{"formula": "ST12 germanium", "case": "(001) face, 8.9-Å-thick slab passivated with hydrogen", "xc": "PBE+rVV10L", "remark": "doubtful: it includes the strain energy of another functional's geometry", "surface energy relative to the bulk and H2 molecules [J/m²]": 0.636}